Calculated properties

KTi2TaO6 (space group P4mm); RPBE (remark: not the ground state); density of states within about 0.2 eV of the Fermi energy: 0.239 states/eV per atom; spin polarisation near the Fermi level: 64.65 %; max. atomic spin moment m_s: 1.048 Bohr magnetons
InAuO (space group Cmme); SCAN; density of states within about 0.2 eV of the Fermi energy: 0.074 states/eV per atom
Ge2As2O5 (space group P-3m1); LDA (remark: doubtful); density of states within about 0.2 eV of the Fermi energy: 0.060 states/eV per atom
GaAs (space group P63/mmc); GGA-PBEsol; density of states within about 0.2 eV of the Fermi energy: 0.416 states/eV per atom; Fermi-surface average of v_F: 8.950 10⁵ m/s